Computed values

formula & symmetry & case & method & remark & E(pair) − E(isolated defects) [eV] \\
\hline
Ga3Al9O16N2 & P1 & close pair & r2SCAN+D3(BJ) & doubtful: it includes the strain energy of another functional's geometry & 0.489 \\
Mg$_{2}$Cd$_{4}$Zn$_{4}$TeS$_{9}$ & Cm & small pair separation & DFT-r2SCAN & doubtful: the cells may differ in a second way, such as a distortion that only some of them made, so their differences needn't come from the stated change & -1.001 \\
W$_{4}$PS$_{5}$Se$_{2}$ & P3m1 & small pair separation & PET-OMAD-S+D3(BJ) (machine-learned potential) & - & 0.217 \\
Y$_{2}$TaNbO$_{7}$N & P1 & small pair separation & DFT-PBEsol & - & -1.988 \\
Si$_{6}$CN$_{7}$ & Pm & middle pair & DFT-PBEsol & - & 0.021 \\
Sc$_{6}$Ga$_{2}$CN$_{7}$ & Cm & two widely spaced dopants & DFT-r2SCAN & doubtful & 0.525 \\
Si9C8As & Cm & close pair & vdW-DF-cx & doubtful: it includes the strain energy of another functional's geometry & -0.878 \\
Zn$_{16}$Ga$_{2}$Se$_{3}$S$_{6}$Te$_{9}$ & P1 & middle pair & DFT-PBEsol & doubtful & -0.252 \\
Al$_{7}$SnSe$_{6}$S$_{2}$ & Cm & two widely spaced dopants & DFT (LDA) & doubtful: it includes the strain energy of another functional's geometry & 0.001 \\
Hf$_{12}$As$_{2}$S$_{19}$Se$_{3}$ & P1 & small pair separation & r2SCAN+D3(BJ) & - & -1.147 \\
InSi9C10 & Pm & close pair & DFT-r2SCAN & doubtful: it includes the strain energy of another functional's geometry & -0.442 \\
Mg$_{3}$Ni$_{18}$Pt$_{2}$B$_{6}$ & Immm & small pair separation & DFT-PBEsol & - & 0.246 \\
Pt2Pd2Te7S & Cm & close pair & DFT-r2SCAN & doubtful: it includes the strain energy of another functional's geometry & -0.088 \\
Hf$_{4}$S$_{5}$ClSe$_{2}$ & P3m1 & middle pair & PET-OMat-S (machine-learned potential) & doubtful: it includes the strain energy of another functional's geometry & 0.123 \\
Y6O8Cl & P-1 & middle pair & CHGNet 0.3.0+D3(BJ) (machine-learned potential) & - & 0.726 \\
Mo$_{4}$S$_{2}$AsTe$_{5}$ & Cm & middle pair & PET-OMat-S (machine-learned potential) & doubtful: it includes the strain energy of another functional's geometry & 0.101 \\